First-principles data

1. Cu2HgSnTe4 (space group I-42m): BEEF-vdW energy of formation -0.13 eV per atom
2. CaYAuAg (space group F-43m): r²SCAN energy of formation -0.60 eV per atom
3. LaPtI (space group P-3m1): mBEEF (remark: doubtful: it includes the strain energy of another functional's geometry) energy of formation -1.53 eV per atom
4. Ba4Ca2FeRuSe12 (space group C2/m): SOGGA (remark: doubtful: it includes the strain energy of another functional's geometry) energy of formation -1.12 eV per atom
5. PdBr3 (space group C2/m), free-standing 2D crystal, layer number N = 1: rVV10 energy of formation -0.42 eV per atom
6. CoCu5Al (space group I4mm): r²SCAN energy of formation 0.01 eV per atom
7. SrSc2O4 (space group Cmcm): r²SCAN energy of formation -3.65 eV per atom
8. Sc4Ga2AlBN8 (space group P1): LAK (remark: doubtful: it includes the strain energy of another functional's geometry) energy of formation -1.20 eV per atom
9. Au4In3SbO8 (space group R-3m): SevenNet-0 (machine-learned potential) energy of formation -0.93 eV per atom
10. HfZr3Ni2Ge2Si2 (space group Cm): BEEF-vdW (remark: doubtful: it includes the strain energy of another functional's geometry) energy of formation -0.82 eV per atom
11. AgInSeTe (space group R3m): r²SCAN energy of formation -0.35 eV per atom
12. BaAg3Sb2 (space group C2/m): mBEEF (remark: doubtful: it includes the strain energy of another functional's geometry) energy of formation -0.49 eV per atom
13. ordered Ta0.5Nb0.5As1.75P0.25 (space group P1): PBEsol energy of formation -0.58 eV per atom
14. Cu2InSe2S (space group Cc): HSE06 (remark: doubtful: it includes the strain energy of another functional's geometry) energy of formation -0.43 eV per atom
15. Ba4Pt8AsP3 (space group C222): OFR2 energy of formation -0.90 eV per atom
16. RuAsS (space group P2_1): PBEsol energy of formation -0.58 eV per atom
17. Ta5Mo4Pt (space group P4/mmm): PBEsol energy of formation -0.26 eV per atom
18. MoNi3 (space group P63/mmc): SevenNet-l3i5 (machine-learned potential) energy of formation -0.09 eV per atom
19. Co4In4Sn2BiSb (space group Pm): PBEsol energy of formation 0.01 eV per atom
20. Ga3Al3SbP2As3 (space group Cm): PBEsol+D3(BJ) (remark: doubtful: it includes the strain energy of another functional's geometry) energy of formation -0.29 eV per atom
21. VIr2Te3Se3 (space group Cm): SevenNet-0 (machine-learned potential) energy of formation -0.33 eV per atom
22. ordered K0.5Rb1.5CuAuCl2Br4 (space group P-4m2): PBEsol energy of formation -1.06 eV per atom
23. PtGaAl4 (space group I41/amd): HSE06 (remark: doubtful: it includes the strain energy of another functional's geometry) energy of formation -0.57 eV per atom
24. ordered In2Si0.25Ge0.75O (space group C2): r²SCAN energy of formation -0.55 eV per atom
25. ordered Sr0.5Ca0.5Te2 (space group P4/nbm): PBEsol+D3 (remark: doubtful: it includes the strain energy of another functional's geometry) energy of formation -1.13 eV per atom
26. Co4AlSi3Ge4 (space group I-42m): LAK (remark: doubtful: it includes the strain energy of another functional's geometry) energy of formation 0.01 eV per atom
27. ordered Cs2Te2.5Se0.5 (space group Cm): WC (remark: doubtful: it includes the strain energy of another functional's geometry) energy of formation -0.72 eV per atom
28. BaLaGe2 (space group Cmcm): r²SCAN energy of formation -0.81 eV per atom
29. ordered Sr1.5Ca0.5YO3 (space group Cm): MACE-MPA-0 (machine-learned potential) energy of formation -2.90 eV per atom
30. SrRuIrGa2 (space group I-4m2): HSE06 (remark: doubtful: it includes the strain energy of another functional's geometry) energy of formation -0.44 eV per atom
31. TlGaSe2 (space group I4/mcm): BLYP energy of formation -0.59 eV per atom
32. Ca2Rh2Sb (space group C2/c): optPBE-vdW (remark: doubtful: it includes the strain energy of another functional's geometry) energy of formation -0.71 eV per atom